PET-MAD-S 1.6 (machine-learned potential) predicts that Cu2Cd in P63/mmc has an enthalpy of formation of 0.00 eV per atom. Experiment gives Cu2Cd (MgZn2 type (C14), P63/mmc) a formation enthalpy of -6.4 kJ/mol (298 K). PET-MAD-S 1.6 (machine-learned potential) gives BaPb3 in R-3m (+2% uniaxial strain along [0001], other dimensions held) a total energy per atom referenced to zero strain of 2.210 meV per atom and a uniaxial tensile stress (negative in compression) of 1.015 GPa. DFT (PBE) gives LiCuPO4 in R-3 (remark: not the ground state) an atomic volume of 11.5 Å³/atom. PBE+D3(BJ) predicts that LiCuBr2 in P-4m2 has a calculated E_g of 1.84 eV.